Computed values

Compound; Space group; System; Method; Remark; Result
one N guest atom on free-standing monolayer 1H-MoS2 with a top-and-bottom pair of V_S (closest possible); -; -; transition-state theory on r2SCAN+rVV10; "not checked against measurements; bonds of the sheet break open; only between two bound sites, not for getting free; leaving the opening costs more; rough, by a factor of ten or more; no tunnelling"; "lg(k_cross/s⁻¹) for the barrier through the sheet (from the landing site, 25 °C) 8.1; lg A for crossing the sheet from the landing state, 25 °C, A in s⁻¹ 13.2; lg(k_cross/s⁻¹) for the barrier through the sheet (from the landing site, 400 °C) 10.9; lg A for crossing the sheet from the landing state, 400 °C, A in s⁻¹ 13.1"
diamond (carbon); -; (Ge_C + Mg_C) complex, charge -1, spin 1/2, about Cs symmetry, nucleus: C with 4 C at 1.49 to 1.58 Å, 2.24 Å from the atom with the most spin, mean of 2 alike; PBEsol on HSE06 geometries; -; "¹³C Fermi contact term a 35.1 MHz; b(¹³C) (where A∥ = a + 2b) 1.36 MHz; atomic spin population (Voronoi partitioning) 0.018 electrons"
clean Ru(10-10) single-crystal surface; -; ordered monolayer of the phosphonic acid C4H11O3P (R-PO(OH)2 → RPO3H* + ½ H2, R = butyl), areal density 3.49 nm⁻², 2-molecule supercell; rev-vdW-DF2; -; "number of gauche defects in the chains 0 per cell; average number of molecule–surface bonds 2 per molecule; average O–Ru bond length (molecule–surface) 2.08 angstrom"
aluminium nitride (AlN); -; Fe_Al, charge +1, spin 2, about C3v symmetry, nucleus: Al with 4 N at 1.89 to 1.90 Å, 4.36 Å from the atom with the most spin, mean of 3 alike; HSE06; -; "²⁷Al quadrupolar coupling constant 2.00 MHz; η 0.27; atomic spin population (Voronoi partitioning) 0.000 electrons"
HN(CH3)2–NiSi(010) adsorption system (nickel/silicon surface termination, Miller indices in the b < a < c setting); -; -; detailed balance with unit sticking on optB88-vdW//rev-vdW-DF2; the same calculation in rev-vdW-DF2 missed its lab check on binding energies; "log10(k_des/s⁻¹) at 200 °C 2.8; log10(k_des/s⁻¹) at 300 °C 5.3; log10(k_des/s⁻¹) at 400 °C 7.0"
TiO2 (amorphous); -; reaction Ti-O + H2S → Ti-SH + H-O of one molecule with one Ti-O bond, for one 1.88 Å Ti–O bond chosen for its low-energy transition state, attacked Ti coordinated by 6 O, leaving O by 3 Ti, Ti–O–Ti angles 94° and 131° to that bond; r2SCAN+rVV10; "a learned potential made the glass; other bonds change too; the attacked bond doesn't fully break; includes a lasting rearrangement of the glass"; ZPE correction to the reaction energy (from the gas-phase molecule and pristine glass) 0.16 eV
protonolysis reaction TaBr3Cl2(g) + HCl(g) → TaBr2Cl3(g) + HBr(g); -; -; transition-state theory with Eckart tunneling on PBE0-D3(BJ)//ωB97X-D3(BJ); the same calculation in ωB97M-V missed its lab check on rates; "log10 of the bimolecular rate constant in cm³/(molecule·s) at 100 °C (high-pressure limit) -14.5; log10 of the bimolecular rate constant in cm³/(molecule·s) at 200 °C (high-pressure limit) -14.2; log10 of the bimolecular rate constant in cm³/(molecule·s) at 300 °C (high-pressure limit) -13.9; log10 of the bimolecular rate constant in cm³/(molecule·s) at 400 °C (high-pressure limit) -13.7"
an N vacancy with added H near the interface of HfO2 on GaN(0001); -; 1.5 Å into the GaN from interface 1, the Ga face, (0001), of GaN against HfO2; HSE06; "one site in one model; the passivant doesn't stay bonded at the defect; its depth differs with its charge"; "net spin magnetic moment in charge state +3 1 μ_B; shortest interatomic distance from the H atom to a bonded neighbour, O, charge state +3 1.000 angstrom; atomic charge of H in the intrinsic atomic orbital basis, charge state +3 0.38 e; max. Hirshfeld spin per atom (Ga, q = +3) 0.38 μ_B"
H interstitial in amorphous In-Si-Zn-O (In:Si:Zn = 3:1:2); -; 145-atom supercell, sample 2; HISS + transition-state theory with r2SCAN prefactors; "a learned potential made the glass; the activation energy is too high, to judge by measurements on In-Ga-Zn oxides"; "activation energy E_a for diffusion of the defect with charge +1 between 100 and 400 °C 1.50 eV; log10 of the diffusion pre-exponential factor D_0 in cm²/s, charge state +1, 100 to 400 °C -0.9"
amorphous indium-zinc oxide (2:1 In:Zn); -; "In atom (bonded to 5 O; 3.51 Å from the defect) at an O vacancy holding two H (charge 0; as two H on metals; the missing O was bonded to 1 In and 2 Zn; nearest metals Zn at 2.0 Å, In at 2.1 Å, Zn at 2.3 Å, In at 3.4 Å and In at 3.4 Å)"; r2SCAN; "not checked against measurements; a learned potential made the glass; with the core hole its sign may differ"; "initial-state ΔBE(In 1s) vs. the In mean in the defect-free film -0.05 eV; initial-state In 1s core-level binding energy shift relative to the same atom in the defect-free structure -0.41 eV"
slab model of the orthorhombic Pca21 ZrO2 (111) surface (free-standing, 3 cation layers); -; polar axis: c, cell area: 46 Å², adsorbed H2O: 4 per face, H⁺ moved from positive to negative face: 1; r2SCAN+rVV10; "not checked against measurements; some molecules are loosely bound and turn easily; sensitive to the arrangement of H"; vacuum level on the side the polarization points toward minus that on the opposite side 0.72 eV
anatase cell of 16 TiO2 units with 1 Zn and 2 Ta occupying Ti positions; -; lowest-energy configuration found, zero stress; r2SCAN+rVV10; "this method missed its lab check; the rutile cell can't hold a distortion that may lower it; these methods wrongly put other TiO2 phases below rutile"; total energy with respect to the rutile phase 17.5 meV per formula unit
TiBr4/Al-terminated Al3Ti(110) with an Br precoverage of 7.1 nm⁻²; -; surface cell area 1.4 nm²; rev-vdW-DF2; "this method missed its lab check on clean surfaces; the surface itself rearranges; the program warned about an electronic state; the layer has a lower arrangement that the search missed; may include a further rebuilding of the surface; it binds differently on the clean surface"; adsorption energy difference from the bare surface (positive if weaker) 1.86 eV
single Ag adatom on 3% biaxially tensile-strained Pt(111); -; -; r2SCAN+rVV10; "this method missed its lab check on metal adatoms; the slab's magnetism may be an artefact"; energy change on adsorbing an isolated atom on the surface (negative if bound) -3.132 eV
amorphous In-Ga-Zn-O (In:Ga:Zn = 1:2:1); -; "O atom (neighbours Ga at 1.82 Å (which has 4 O), Ga at 1.85 Å (4 O), In at 2.30 Å (4 O); 3.62 Å from the defect) at an O vacancy (charge 0; the missing O was bonded to 1 In and 3 Ga; nearest metals Ga at 1.4 Å, In at 2.0 Å, Ga at 2.3 Å, Ga at 2.6 Å and Ga at 3.5 Å)"; r2SCAN ΔSCF; "not checked against measurements; a learned potential made the glass"; ΔBE(O 1s) relative to the O mean in the defect-free film -0.15 eV
amorphous In-Ga-Zn-O (In:Ga:Zn = 1:1:2); -; "Zn atom (neighbours O at 1.93, 1.96, 2.01 and 2.01 Å; nearest metal Zn at 2.68 Å; 3.13 Å from the defect) at an O vacancy holding one H (charge 0; as H on metal; the missing O was bonded to 1 In and 2 Zn; nearest metals Zn at 1.7 Å, Zn at 2.0 Å, In at 2.3 Å, Zn at 3.0 Å and Zn at 3.1 Å)"; r2SCAN; "not checked against measurements; a learned potential made the glass; the isotropic part lacks core polarization; this form is never the stable one in HSE06"; "isotropic HFCC of ⁶⁷Zn 4.8 MHz; ⁶⁷Zn hyperfine principal value (smallest in magnitude) 4.1 MHz; ⁶⁷Zn hyperfine coupling A_yy (intermediate-magnitude principal value) 4.4 MHz; largest-magnitude principal value of the ⁶⁷Zn hyperfine tensor 5.8 MHz"
(100) surface of β-ZrF4; -; ligand transfer F* + HBr → Br* + HF, which hands Br to a top Zr atom (originally bonded to 6 F), 1.54 nm² surface cell; transition-state theory on HSE06-D3(BJ)//r2SCAN+rVV10; "r2SCAN+rVV10 missed its lab check on barriers; a barrierless path may exist; the products lie above the transition state"; "log10 of the pseudo-first-order rate constant in s⁻¹ per free site, from the gas at 1 Torr and 150 °C 1.4; log10 of the pseudo-first-order rate constant in s⁻¹ per free site, from the gas at 1 Torr and 250 °C 1.5; log10 of the pseudo-first-order rate constant in s⁻¹ per free site, from the gas at 1 Torr and 350 °C 1.6; log10 k (k in s⁻¹) at 150 °C, starting from the adsorbed state 5.9; log10 k (k in s⁻¹) at 250 °C, starting from the adsorbed state 7.2; log10 k (k in s⁻¹) at 350 °C, starting from the adsorbed state 8.1"
parallel-plate capacitor of wurtzite-type Al0.67Sc0.33N(0001) with both Mo(110) plates grounded; -; 8 cation planes thick, ordered alloy with zigzag chains of the rarer cation, at -2% biaxial strain, bcc Mo strained to fit the film, abrupt single-domain model; r2SCAN+rVV10; "not checked against measurements; the electrode is strained by up to 6.3%"; "zero-field surface-normal polarization of the local structure at mid-thickness (layered hexagonal P6₃/mmc phase taken as P = 0) 122.1 μC/cm2; displacement field D in the middle of the film 124.0 μC/cm2; perpendicular strain ε_⊥ at the centre of the film, measured from bulk with the same in-plane lattice 0.3 %"
hafnium(IV) carbide (HfC); No. 225; interstitial Al diffusion; r2SCAN; -; "QTAIM charge of Al in the ground-state configuration 2.27 e; magnetic moment of the aluminum atom in the minimum-energy configuration 0 μ_B; defect relaxation volume in the ground state 18.1 Å3; nearest aluminum-carbon separation in the lowest-energy state 1.97 angstrom; nearest aluminum-hafnium separation in the lowest-energy state 2.36 angstrom"
Ta2O5 (amorphous); -; reaction Ta-O + CH3OH → Ta-OCH3 + H-O of one molecule with one Ta-O bond, for one 1.9 Å Ta–O bond chosen for its low-energy transition state, attacked Ta coordinated by 6 O, leaving O by 2 Ta, Ta–O–Ta angle 130°; rev-vdW-DF2 on r2SCAN+rVV10 geometries; "barely checked against measurements; a learned potential made the glass; other bonds change too; probably about 0.2 eV too low, to judge by coupled cluster on molecules; the search is unsure in glasses with a metal; the attacked bond doesn't fully break"; "saddle-point energy (isolated molecule + pristine glass taken as zero) 0.39 eV; activation energy E_a from the lowest-energy pre-reaction state at the bond 0.39 eV"
elemental silicon (Si); -; (Bi_Si + Cl_i) complex, M_tot = 0 μ_B at q = +2, M_tot = 1 μ_B at q = +1; HSE06; "one charge is never the lowest (negative U); the pair isn't bound at some charges; from an extrapolated curve; such values missed their lab check"; "lattice relaxation energy in charge state +1, starting from the relaxed structure of charge state +2 0.13 eV; Huang-Rhys parameter for charge state +1, from the relaxed geometry of charge state +2 9.4"
hydroxylated hexagonal La2O3(0001) surface with 10.0 OH/nm²; -; "reaction O-H* + O-ZrCl3* → (O)2ZrCl2* + HCl (later ligand exchange; following O-H* + ZrCl4 → O-ZrCl3* + HCl; the grafted Zr is bonded to one O and two OH of the surface), 1.20 nm² surface cell"; HSE06-D3(BJ)//r2SCAN+rVV10; "r2SCAN+rVV10 missed its lab check on barriers; a lower path may exist; may be largely strain; other bonds change too; the path ends above the lowest product, and the step's own rise may be far lower"; overall activation energy, largest rise from any state to a later one, with desorption included 2.40 eV
amorphous In-Zn oxide (In:Zn = 1:2); -; "H atom (neighbours Zn at 1.75 Å (which has 4 O), In at 2.02 Å (5 O), In at 2.11 Å (4 O); nearest O at 2.53 and 2.64 Å) at interstitial H (charge -1; as H on metal; nearest metals Zn at 1.8 Å, In at 2.0 Å, In at 2.1 Å, Zn at 2.9 Å and Zn at 2.9 Å)"; LAK on r2SCAN geometries; "such values missed their lab check, which had only other elements; a learned potential made the glass; usually not the lowest form at this charge; includes a lasting rearrangement of the glass"; "electric quadrupole coupling constant C_Q of the ²H nucleus -0.037 MHz; quadrupole asymmetry parameter η 0.36"
interstitially incorporated W in amorphous GeS2; -; charge: 0, configurational average over supercells; r2SCAN+rVV10 on r2SCAN geometries; "not checked against measurements; a learned potential made the glass; a saddle is unconfirmed; the guest binds to a flaw of the glass in some cells; a lower path may be missing"; migration barrier over 10 Å from the lowest-energy site 4.71 eV